DFT results

[r²SCAN] O at the asymmetric grain boundary (Σ75, 52.2°, (3 -4 0)/(2 -11 10)) in face-centered cubic Cu, lowest arrangement found, 4.17 solute atoms per nm² (remark: the solute changed the boundary's structure): minimum O-Cu distance = 1.90 angstrom, mean net atomic charge of the O solutes from Bader analysis = -1.11 e, average volume of Voronoi cells centered on O solute atoms = 10.1 Å^3